Calculated properties

compound	space group	measured	method	result
RbS2IO8	C2/m, No. 12	-	r2SCAN meta-GGA	electron density of states mass 11 m_e; effective density of conduction states at 300 K 9.2e+20 per cm³; distance to the next conduction band 0.45 eV; hole mass 7.9 m_e; hole density of states mass 12 m_e; effective density of valence states at 300 K 1.1e+21 per cm³
LiTaF6 (lithium hexafluorotantalate)	R-3, No. 148	-	r2SCAN meta-GGA	electron density of states mass 34 m_e; effective density of conduction states at 300 K 4.9e+21 per cm³; distance to the next conduction band 0.00 eV; hole mass 14 m_e; hole density of states mass 28 m_e; effective density of valence states at 300 K 3.8e+21 per cm³
CsNiInF6	Imma, No. 74	-	r2SCAN+U	electron density of states mass 0.60 m_e; effective density of conduction states at 300 K 1.2e+19 per cm³; distance to the next conduction band of its spin 1.14 eV; hole mass 5.3 m_e; hole density of states mass 13 m_e; effective density of valence states at 300 K 1.1e+21 per cm³
BiAl2SbO8	Cmmm	-	r2SCAN meta-GGA	electron density of states mass 0.26 m_e; effective density of conduction states at 300 K 3.4e+18 per cm³; distance to the next conduction band 3.65 eV; hole mass 1.5 m_e; hole density of states mass 1.4 m_e; effective density of valence states at 300 K 4.3e+19 per cm³
BaCaSi	Pnma, No. 62	-	r2SCAN meta-GGA	electron density of states mass 0.35 m_e; effective density of conduction states at 300 K 5.3e+18 per cm³; distance to the next conduction band 0.45 eV; hole mass 0.99 m_e; hole density of states mass 1.5 m_e; effective density of valence states at 300 K 4.5e+19 per cm³
Cs4La3SmSe8	R-3m	-	r2SCAN+rVV10	electron density of states mass 0.90 m_e; effective density of conduction states at 300 K 2.1e+19 per cm³; distance to the next conduction band 0.02 eV; hole mass 1.1 m_e; hole density of states mass 2.1 m_e; effective density of valence states at 300 K 7.4e+19 per cm³
Ruddlesden–Popper Sr2FeO3F	-	-	r2SCAN+U	electron density of states mass 16 m_e; effective density of conduction states at 300 K 1.6e+21 per cm³; distance to the next conduction band of its spin 0.00 eV; hole mass 1.3 m_e; hole density of states mass 4.7 m_e; effective density of valence states at 300 K 2.6e+20 per cm³
CsRbUCl6	P-31c	-	r2SCAN+U	electron density of states mass 18 m_e; effective density of conduction states at 300 K 2e+21 per cm³; distance to the next conduction band of its spin 0.00 eV; distance to the conduction bottom of the other spin 0.90 eV; hole density of states mass 18 m_e; effective density of valence states at 300 K 2e+21 per cm³
CsTl(HF2)2	I422	-	r2SCAN meta-GGA	electron density of states mass 3.7 m_e; effective density of conduction states at 300 K 1.8e+20 per cm³; distance to the next conduction band 0.59 eV; hole mass 1.4 m_e; hole density of states mass 1.5 m_e; effective density of valence states at 300 K 4.4e+19 per cm³
CsCoZrSe3	P21/m, No. 11	-	r2SCAN+rVV10	electron density of states mass 1.0 m_e; effective density of conduction states at 300 K 2.5e+19 per cm³; distance to the next conduction band of its spin 0.23 eV; hole mass 3.8 m_e; hole density of states mass 7.2 m_e; effective density of valence states at 300 K 4.9e+20 per cm³
LiTlReBr6	P-31c	-	r2SCAN+rVV10	electron density of states mass 6.0 m_e; effective density of conduction states at 300 K 3.7e+20 per cm³; distance to the next conduction band of its spin 0.00 eV; hole mass 2.9 m_e; hole density of states mass 3.1 m_e; effective density of valence states at 300 K 1.4e+20 per cm³
Ag2S (silver sulphide)	P4/nmm, No. 129	Ag2S (β): hole mass = 0.23 m_e	r2SCAN meta-GGA	electron density of states mass 0.27 m_e; effective density of conduction states at 300 K 3.4e+18 per cm³; distance to the next conduction band 0.89 eV; hole mass 0.50 m_e; hole density of states mass 0.87 m_e; effective density of valence states at 300 K 2e+19 per cm³